We ran r2SCAN on an O atom (of a hydroxyl; neighbours In at 2.08 Å (which has 4 O), In at 2.18 Å (6 O); H at 0.977 Å; 0.98 Å from the defect) at interstitial H (charge -1; as a hydroxyl; nearest metals In at 2.6 Å, Zn at 2.7 Å, In at 2.7 Å, Ga at 3.0 Å and Ga at 3.1 Å) in low-density amorphous structure of InGaZnO4 at 4.75 grams per cubic centimetre (remark: such values missed their lab check; a learned potential made the glass; metals trap two of the electrons, and in HSE06 such forms are almost never as stable as charge +1; the sign means little, as η is near 1) and found that its quadrupole coupling C_Q of ¹⁷O is -5.98 MHz and its field-gradient asymmetry η is 0.96.